DFT results

Crystal; Space group; Case; Functional; Remark; Result
Cu7Ag2; P-31m; on the lattice of Ni2Cu7; PBEsol+SOC; -; density of electronic states g(E) within roughly 0.2 eV on either side of the Fermi level 0.258 states/eV per atom
Eu2H3F; P-3m1; -; PBEsol+SOC; -; "density of electronic states g(E) within roughly 0.2 eV on either side of the Fermi level 0.309 states/eV per atom; largest local magnetic moment (spin contribution) 6.579 Bohr magnetons; maximum on-site orbital magnetic moment (absolute value) 0.172 Bohr magnetons"
L12 AgPt3; -; +0.75% uniaxial strain along [111]; DFT-PBEsol; doubtful; density of electronic states g(E) within roughly 0.2 eV on either side of the Fermi level 0.918 states/eV per atom
Ag2BaP2; I4/mmm; -; DFT-r2SCAN; -; density of electronic states g(E) within roughly 0.2 eV on either side of the Fermi level 0.200 states/eV per atom
Ru3Cu2; R-3m; -; DFT-PBEsol; -; "density of electronic states g(E) within roughly 0.2 eV on either side of the Fermi level 1.190 states/eV per atom; polycrystalline shear modulus in the Voigt-Reuss-Hill approximation 107.7 GPa; VRH-averaged elastic modulus E 282.4 GPa; C11 447.1 GPa; C12 209.3 GPa; C13 133.6 GPa"
indium(II) telluride-II; -; +2% uniaxial strain along [110]; HSE03; -; "density of electronic states g(E) within roughly 0.2 eV on either side of the Fermi level 0.454 states/eV per atom; mean Fermi speed 9.986 10⁵ m/s"
NiCoMn5; R3m; +2% biaxial strain in the (0001) plane, other dimensions held; DFT-HSE06; -; "density of electronic states g(E) within roughly 0.2 eV on either side of the Fermi level 0.780 states/eV per atom; energy difference ΔE with respect to the unstrained lattice 17.32 meV per atom; mean in-plane stress σ_∥ (positive = tensile) 13.20 GPa"
ZnRh5Ni4; P4/mmm; -; TASK; -; density of electronic states g(E) within roughly 0.2 eV on either side of the Fermi level 1.358 states/eV per atom
CoTiGe; P-62m; +0.8% uniaxial strain along [0001]; OFR2; -; "density of electronic states g(E) within roughly 0.2 eV on either side of the Fermi level 0.698 states/eV per atom; spin polarisation in the vicinity of the Fermi level 14.12 %; largest local magnetic moment (spin contribution) 0.233 Bohr magnetons"
AgCaTe2; P4/mmm; -; DFT-HSE06; -; "density of electronic states g(E) within roughly 0.2 eV on either side of the Fermi level 0.374 states/eV per atom; mean Fermi speed 7.217 10⁵ m/s"
PdPtCo6; P4/mmm; -; DFT-PBEsol; -; "density of electronic states g(E) within roughly 0.2 eV on either side of the Fermi level 1.163 states/eV per atom; spin polarisation in the vicinity of the Fermi level -70.56 %; largest local magnetic moment (spin contribution) 1.769 Bohr magnetons"
SnZn2PbS4; Pmmm; -; optPBE-vdW; -; density of electronic states g(E) within roughly 0.2 eV on either side of the Fermi level 0.208 states/eV per atom